Simulation summary

Cu$_{4}$O$_{3}$Zn (#14) by r2SCAN => enthalpy of formation -0.74 eV per atom
P$_{2}$RhW$_{3}$ (#59) by r²SCAN+rVV10 => theoretical energy band gap 0.00 eV